Calculated properties

Q: What does r²SCAN+D3(BJ) give for ThOsSi3 in I4mm?
A: The near-Fermi-level density of states (DOS, window half-width ≈ 0.4 eV) is 0.332 states/eV per atom.

Q: What does WC give for Ti on the Ta site in Ta2Ir2Au in P4/mbm (25% Ti substitution)?
A: The near-Fermi-level density of states (DOS, window half-width ≈ 0.4 eV) is 0.610 states/eV per atom.

Task: estimate the HISS result for CaLaPdCu in Pm.
Answer: near-Fermi-level density of states (DOS, window half-width ≈ 0.4 eV) 0.542 states/eV per atom

Task: estimate the HSE result for Pd7Au3Zn2 in Fmmm.
Answer: near-Fermi-level density of states (DOS, window half-width ≈ 0.4 eV) 0.372 states/eV per atom

Task: estimate the GGA-PBEsol result for Ag on the Pd site (8-fold site) in Mg3Pd4Al2 in P-3m1 (1/16 substitution).
Answer: near-Fermi-level density of states (DOS, window half-width ≈ 0.4 eV) 0.362 states/eV per atom

Q: What does r²SCAN+SOC give for Sn on the Bi site in a sheet of CuZnBi (1/8 substitution) (remark: doubtful)?
A: The near-Fermi-level density of states (DOS, window half-width ≈ 0.4 eV) is 0.295 states/eV per atom.

Q: What does r²SCAN-L give for neutral N in an interstitial position in NbPt12Zn3 in P4/mmm (32 atoms/cell)?
A: The near-Fermi-level density of states (DOS, window half-width ≈ 0.4 eV) is 0.656 states/eV per atom.

Q: What does LAK give for Sb on the Ti site in Ti2Rh in I4/mmm (25% Sb substitution)?
A: The near-Fermi-level density of states (DOS, window half-width ≈ 0.4 eV) is 0.655 states/eV per atom.

Task: estimate the GGA-PBEsol result for a neutral vacancy on the Al sublattice (next to 12 Al) in TaAl7 in Fm-3m (64 atoms/cell).
Answer: near-Fermi-level density of states (DOS, window half-width ≈ 0.4 eV) 0.619 states/eV per atom

Task: estimate the GGA-PBEsol result for barium iron niobate in P4/mmm (remark: not the ground state).
Answer: near-Fermi-level density of states (DOS, window half-width ≈ 0.4 eV) 0.233 states/eV per atom, spin polarisation of the electronic states near the Fermi level -35.42 % and largest single-site spin moment (m_max) 3.202 Bohr magnetons

Q: What does TASK give for a neutral vacancy on the La sublattice in Ba2La4As3N2 in I4/mmm (33 atoms/cell)?
A: The near-Fermi-level density of states (DOS, window half-width ≈ 0.4 eV) is 0.006 states/eV per atom.

Task: estimate the r²SCAN result for Ni on the Ag site in Au6Ag in P4/mmm (1/4 substitution).
Answer: near-Fermi-level density of states (DOS, window half-width ≈ 0.4 eV) 0.292 states/eV per atom

Task: estimate the GGA-PBEsol result for Br on the Te site in LaYBiTe in R3m (1/7 substitution).
Answer: near-Fermi-level density of states (DOS, window half-width ≈ 0.4 eV) 0.502 states/eV per atom

Q: What does HSE06+D3(BJ) give for Sb on the Te site (next to 3 Ta) in TaW3Se6Te2 in P3m1 (1/6 substitution)?
A: The near-Fermi-level density of states (DOS, window half-width ≈ 0.4 eV) is 0.135 states/eV per atom.

Q: What does r²SCAN give for a neutral Ta vacancy (site 2 of 5) in Ta5VCN5 in P3m1 (48-atom cell)?
A: The near-Fermi-level density of states (DOS, window half-width ≈ 0.4 eV) is 0.269 states/eV per atom.

Q: What does SCAN+rVV10 give for IrRhCuSi in F-43m (remark: doubtful: the average over energy may be far from the value at the Fermi level itself, and can even change the other way)?
A: The near-Fermi-level density of states (DOS, window half-width ≈ 0.4 eV) is 0.395 states/eV per atom.

Q: What does HSEsol give for YWC2 in Pnma?
A: The near-Fermi-level density of states (DOS, window half-width ≈ 0.4 eV) is 0.246 states/eV per atom.

Q: What does GGA-PBEsol give for Ni on the Rh site in Zr2NbRh in P4/mmm (1/8 substitution)?
A: The near-Fermi-level density of states (DOS, window half-width ≈ 0.4 eV) is 0.967 states/eV per atom.

Task: estimate the r²SCAN result for α-pentatantalum trisilicide in I4/mcm.
Answer: near-Fermi-level density of states (DOS, window half-width ≈ 0.4 eV) 0.350 states/eV per atom

Task: estimate the r²SCAN result for Ru on the Fe site (next to 6 Fe, 5 Mn and 3 Ni) in Mn3Fe3Ni in R3m (1/12 substitution) (remark: doubtful: the cells may be in different spin or electronic states, so their differences needn't come from the stated change).
Answer: near-Fermi-level density of states (DOS, window half-width ≈ 0.4 eV) 0.750 states/eV per atom, spin polarisation of the electronic states near the Fermi level -37.31 %, M_tot per cell 77.73 Bohr magnetons and largest single-site spin moment (m_max) 3.720 Bohr magnetons

Q: What does vdW-DF-C09 give for Mn9Si2Ge in P-3m1?
A: The near-Fermi-level density of states (DOS, window half-width ≈ 0.4 eV) is 1.451 states/eV per atom, the spin polarisation of the electronic states near the Fermi level is 14.12 % and the largest single-site spin moment (m_max) is 2.047 Bohr magnetons.

Q: What does HSE12s give for Ag on the Pd site (site 1 of 2) in D022 VPd3 in I4/mmm (1/24 substitution)?
A: The near-Fermi-level density of states (DOS, window half-width ≈ 0.4 eV) is 0.405 states/eV per atom, the spin polarisation of the electronic states near the Fermi level is 3.25 % and the largest single-site spin moment (m_max) is 2.212 Bohr magnetons.

Task: estimate the WC result for Fe on the Cu site in ZrCuSiP in P4/nmm (1/8 substitution) (remark: doubtful).
Answer: near-Fermi-level density of states (DOS, window half-width ≈ 0.4 eV) 0.268 states/eV per atom

Task: estimate the HSE result for Ti on the Ir site in Cr3Ir in Pm-3n (1/8 substitution).
Answer: near-Fermi-level density of states (DOS, window half-width ≈ 0.4 eV) 0.856 states/eV per atom

Task: estimate the r²SCAN result for a neutral As interstitial in Sc2AsTe in P6_3/mmc (32 atoms/cell) (remark: doubtful: the average over energy may be far from the value at the Fermi level itself, and can even change the other way).
Answer: near-Fermi-level density of states (DOS, window half-width ≈ 0.4 eV) 0.459 states/eV per atom

Q: What does GGA-PBEsol give for Bi on the Sb site in Ca6PdSb2 in P-62m (1/6 substitution)?
A: The near-Fermi-level density of states (DOS, window half-width ≈ 0.4 eV) is 0.603 states/eV per atom.

Q: What does OFR2 give for a neutral vacancy on the Pd sublattice (site 1 of 3) in SrPd4Si in Pmma (24 atoms/cell)?
A: The near-Fermi-level density of states (DOS, window half-width ≈ 0.4 eV) is 0.353 states/eV per atom.

Q: What does GGA-PBEsol give for Mg14ZnSi in P-6m2?
A: The near-Fermi-level density of states (DOS, window half-width ≈ 0.4 eV) is 0.411 states/eV per atom.

Task: estimate the r²SCAN result for a neutral Ge vacancy (site 6 of 6) in Ge6Si5C3 in Cm (28-atom cell).
Answer: near-Fermi-level density of states (DOS, window half-width ≈ 0.4 eV) 0.092 states/eV per atom

Q: What does mBEEF give for MgPtSn in F-43m?
A: The near-Fermi-level density of states (DOS, window half-width ≈ 0.4 eV) is 0.415 states/eV per atom.

Q: What does GGA-PBEsol give for Y on the Ir site (site 2 of 2) in FeIr3 in P4/mmm (1/24 substitution)?
A: The near-Fermi-level density of states (DOS, window half-width ≈ 0.4 eV) is 1.087 states/eV per atom, the spin polarisation of the electronic states near the Fermi level is 2.00 %, the M_tot per cell is 0.198 Bohr magnetons and the largest single-site spin moment (m_max) is 2.350 Bohr magnetons.

Q: What does r²SCAN give for Co on the Rh site (9-fold site) in Rh2Al5 in P6_3/mmc (1/8 substitution)?
A: The near-Fermi-level density of states (DOS, window half-width ≈ 0.4 eV) is 0.169 states/eV per atom.